According to DFT (PBE), Ba1 Fe2 S3 [Cmcm] (remark: doubtful) has a formation enthalpy of -0.98 eV atom⁻¹.
At the SevenNet-0 (machine-learned potential) level, Ba1 S2 Te1 [P-421m] shows a formation enthalpy of -1.06 eV atom⁻¹.
At the r2SCAN meta-GGA level, a free-standing 2D crystal of S3 Sb2 [Pnma] (1 layer thick) (remark: doubtful: it includes the strain energy of another functional's geometry) shows a formation enthalpy of -0.25 eV atom⁻¹.
At the DFT-LDA level, Pt1 Sb1 Y1 [F-43m] (remark: doubtful: it includes the strain energy of another functional's geometry) shows a formation enthalpy of -1.24 eV atom⁻¹.
According to PET-MAD-S 1.6 (machine-learned potential), As1 Lu1 P1 Sc1 [I-4m2] has a formation enthalpy of -1.70 eV atom⁻¹.
According to DFT (PBE), Al3 As2 Ga1 In4 P6 [Pm] has a formation enthalpy of -0.35 eV atom⁻¹.
At the DFT (PBE) level, Mg4SnSiO8 [F-43m] (remark: doubtful: it includes the strain energy of another functional's geometry) shows a formation enthalpy of -2.48 eV atom⁻¹.
According to DFT (PBEsol), a free-standing 2D crystal of ordered In0.5Ga0.5S [R3m] (1 layer thick) (remark: doubtful: it includes the strain energy of another functional's geometry) has a formation enthalpy of -0.57 eV atom⁻¹.
According to PBE+D4, KTlCl2 [P-3m1] (remark: doubtful: it includes the strain energy of another functional's geometry) has a formation enthalpy of -1.53 eV atom⁻¹.
At the DFT (PBE) level, CaHfS3 [Pnma] (remark: doubtful: it includes the strain energy of another functional's geometry) shows a formation enthalpy of -1.84 eV atom⁻¹.
At the PET-OMat-S+D3(BJ) (machine-learned potential) level, Pt1 S4 Sn1 [C2/m] shows a formation enthalpy of -0.52 eV atom⁻¹.
At the MACE-MPA-0 (machine-learned potential) level, CdYO2Br [P21/m] shows a formation enthalpy of -2.26 eV atom⁻¹.
According to PBE+D3(BJ), In2CTe [R3m] (remark: doubtful: it includes the strain energy of another functional's geometry) has a formation enthalpy of 0.51 eV atom⁻¹.
At the DFT (PBE) level, Nb2O5 [Cmcm] (remark: doubtful: it includes the strain energy of another functional's geometry) shows a formation enthalpy of -2.66 eV atom⁻¹. As measured, Nb2O5 (phase not stated) has a formation enthalpy of -1939 kJ/mol (298 K).
According to PBE+rVV10L, Ge6 Nb2 Ta1 [C222] (remark: doubtful: it includes the strain energy of another functional's geometry) has a formation enthalpy of -0.36 eV atom⁻¹.
At the MACE-MPA-0 (machine-learned potential) level, C1 Ge1 Si1 Ti1 [P3m1] (remark: doubtful: it relaxed to a cell whose proportions differ from the given one's by over 8%) shows a formation enthalpy of -0.01 eV atom⁻¹.
According to MACE-MPA-0+D3(BJ) (machine-learned potential), Ca1 O6 Sr1 Ti2 [I-42m] has a formation enthalpy of -3.37 eV atom⁻¹.
According to PBE+D3(BJ), Bi1 Sb1 Te3 [P2/m] has a formation enthalpy of -0.16 eV atom⁻¹.
According to DFT (PBEsol), S1 Se2 Sn3 [P-3m1] has a formation enthalpy of -0.45 eV atom⁻¹.
At the DFT (PBEsol) level, CaMgO4 [P21/c] shows a formation enthalpy of -1.87 eV atom⁻¹.
According to revPBE+D3(BJ), Ag2 As1 Pb1 Sr2 [P-6m2] (remark: doubtful: it includes the strain energy of another functional's geometry) has a formation enthalpy of -0.46 eV atom⁻¹.
At the DFT (PBEsol) level, C1 Mo2 N3 Ta2 [P3m1] shows a formation enthalpy of -0.69 eV atom⁻¹.
According to DFT (PBE), a sheet of ZrTe2 [P-3m1] (1 layer) (remark: doubtful: it includes the strain energy of another functional's geometry) has a formation enthalpy of -0.87 eV atom⁻¹.
At the r²SCAN+rVV10 level, ordered Mg0.5Zn0.5O [P3m1] (remark: doubtful: it includes the strain energy of another functional's geometry) shows a formation enthalpy of -2.27 eV atom⁻¹.